DFT results

We ran HSE06 hybrid DFT on oxygen interstitial in an amorphous HfO2 capacitor stack with TaN(001) electrodes and 4.8 additional O atoms per nm² (3.2 Å deep in the electrode from interface 1, areal density 8.0×10¹³ cm⁻²) (remark: one site in one model; includes a wider rearrangement of the stack; not checked against measurements) and found that its E_f(E_F,electrode) relative to molecular O2 is -1.77 eV.

When a TiN(111)/orthorhombic Hf0.5Zr0.5O2/TiN(111) heterostructure with one O atom replaced by H (mixed Ti/Zr site (3 Ti, 1 Zr), 0.9 Å from the electrode's outermost plane at interface 1, 6.3×10¹³ cm⁻²) is calculated with LAK (remark: one site in one model; not checked against measurements), the E_form (E_F = electrode Fermi level, μ referenced to molecular H2 and O2) is 4.90 eV.

When Mg replacing Hf in the TiN(001)/m-HfO2(010)/TiN(001) MIM stack (interface 1, m-HfO2 side, 3.2 Å from the electrode's surface plane, site bonded to 7 O, 9.4×10¹³ /cm²) is calculated with LAK (remark: one site in one model; not checked against measurements), the formation energy at the electrode's Fermi level (against hcp Mg and hcp Hf) is 0.83 eV.

We ran r2SCAN meta-GGA on interstitial O in a heterostructure of monoclinic HfO2(001) between Ti3AlC(001) electrodes (at interface 2, 2.1 Å away from the last atomic plane of the electrode, 7.5×10¹³ cm⁻²) (remark: one site in one model; includes a wider rearrangement of the stack; far spins add noise; not checked against measurements) and found that its E_f(E_F,electrode) relative to molecular O2 is -5.39 eV.

When the Si_Hf substitution in the W(110)/amorphous HfO2/W(110) sandwich containing 6.2 extra O per nm² (interface 1, a-HfO2 side, 3.2 Å from the electrode's surface plane, site bonded to 7 O, 8.8×10¹³ /cm²) is calculated with HSE06 hybrid DFT (remark: one site in one model; includes a wider rearrangement of the stack; a hybrid's energy for a metal is a doubtful reference; not checked against measurements), the formation energy at the electrode Fermi level, referenced to Si and hcp Hf is 3.34 eV.

When O_i in an Mo(110)/a-Al2O3/Mo(110) stack (3.3 Å deep in the electrode from interface 1, areal density 8.9×10¹³ cm⁻²) is calculated with r2SCAN meta-GGA (remark: one site in one model; not checked against measurements), the E_f(E_F,electrode) relative to molecular O2 is -0.76 eV.

When oxygen vacancy in TiN(001)/a-SiO2/TiN(001) stack with 1.7 extra O atoms per nm² (interface 2, a-SiO2 side, 3.8 Å from the electrode's surface plane, site bonded to 2 Si, 8.6×10¹³ /cm²) is calculated with LAK (remark: one site in one model; not checked against measurements), the E_f(E_F,electrode) relative to molecular O2 is 4.94 eV, the ΔE_scav for this O taking an inner N site of the electrode, with the N displaced towards or into the interface, negative if favorable is 2.75 eV, the ΔE(O at this site + existing V_N in electrode → O on the N site), negative if downhill is 0.42 eV and the segregation energy of this site's O to the nearer interface (negative = segregation favored) is 0.62 eV.

We ran HSE06 hybrid DFT on oxygen vacancy in TiN(001)/a-ZrO2/TiN(001) stack with 5.2 extra O atoms per nm² (interface 1, a-ZrO2 side, 6.0 Å from the electrode's surface plane, site bonded to 3 Zr, 8.6×10¹³ /cm²) (remark: one site in one model; the defect moves or rebonds away from this site; includes another atom's leaving its site; includes a wider rearrangement of the stack; a lone defect's would differ; not checked against measurements) and found that its E_f(E_F,electrode) relative to molecular O2 is 3.73 eV, its ΔE_scav for this O taking an inner N site of the electrode, with the N displaced towards or into the interface, negative if favorable is 3.56 eV, its ΔE(O at this site + existing V_N in electrode → O on the N site), negative if downhill is -0.61 eV and its segregation energy of this site's O to the nearer interface (negative = segregation favored) is 2.60 eV.